Task: estimate the PBEsol result for neutral V_Bi (site 1 of 3) in Y₄SbBi₃ (No. 13) (32 atoms per supercell, pure elements as reference).
Answer: formation energy 2.9 eV

Task: estimate the MACE-MPA-0 (machine-learned potential) result for neutral V_Y in Ca₂Y₂Au₃ (No. 166) (28 atoms per supercell, pure elements as reference).
Answer: formation energy 1.5 eV

Q: What does vdW-DF-C09 give for a neutral Al-on-As antisite (site 7 of 7) in In4GaAl2As7 (P1) (28-atom cell, from the pure elements) (remark: doubtful: it includes the strain energy of another functional's geometry)?
A: The formation energy is 2.9 eV.

Task: estimate the r2SCAN+rVV10+SOC result for a neutral Sb vacancy in CaMg2AsSb (P3m1) (45-atom cell, from the pure elements) (remark: doubtful).
Answer: formation energy 3.5 eV